DFT results

amorphous oxide of In and Ga in the atomic ratio 1:1, O atom (bonded to 2 In and 1 Ga; 3.18 Å from the defect) at an O vacancy holding two H (charge 0; as two H on metals; the missing O was bonded to 2 In and 1 Ga; nearest metals Ga at 1.7 Å, In at 2.2 Å, In at 2.2 Å, In at 3.6 Å and Ga at 3.7 Å) by HSE06 on r2SCAN geometries (remark: such values missed their lab check; a learned potential made the glass) → quadrupole coupling C_Q of ¹⁷O 3.93 MHz
substitutional Si on an Al site near the amorphous Al$_2$O$_3$/amorphous SiO$_2$ interface, 1.7 Å into the amorphous Al2O3 from interface 2, at a site bonded to 4 O by HSE06 (remark: one site in one model) → net spin moment (charge state +1) 0.00 μB, length of the Si atom's shortest bond, to O (charge state +1) 1.598 Å, intrinsic atomic orbital (IAO) charge of the Si atom (charge state +1) 1.78 e